Simulation summary

Q: What does SevenNet-0 (machine-learned potential) give for TaSiC2 (space group P3m1, No. 156) (P3m1-ordered, unlike-pair fraction 38%)?
A: The shear modulus (Hill average) is 71.17 GPa, the Young's modulus (Hill average) is 191.3 GPa, the highest zone-centre vibration of the computed cell is 826.9 cm⁻¹, the energy relative to the P63mc order is -35.85 meV/atom, the Poisson's ratio (Hill average) is 0.344 and the longitudinal speed of sound in a polycrystal is 6.138 km/s.

Task: estimate the revPBE result for InGaN2 (space group P4/mmm).
Answer: shear modulus (Hill average) 104.3 GPa, Young's modulus (Hill average) 256.9 GPa, elastic constant C11 317.1 GPa, elastic constant C12 46.08 GPa, elastic constant C13 111.0 GPa and elastic constant C33 261.6 GPa

Q: What does PET-OMat-S (machine-learned potential) give for Ta2TiN3 (space group P-6, No. 174)?
A: The shear modulus (Hill average) is 161.2 GPa, the Young's modulus (Hill average) is 401.2 GPa, the elastic constant C11 is 456.2 GPa, the elastic constant C12 is 178.4 GPa, the elastic constant C13 is 126.3 GPa and the elastic constant C33 is 581.5 GPa.

Task: estimate the PBEsol result for ordered Cd0.5Zn0.5S (space group R3m, No. 160).
Answer: shear modulus (Hill average) 23.98 GPa, Young's modulus (Hill average) 64.34 GPa, elastic constant C11 102.2 GPa, elastic constant C12 48.38 GPa and elastic constant C13 46.84 GPa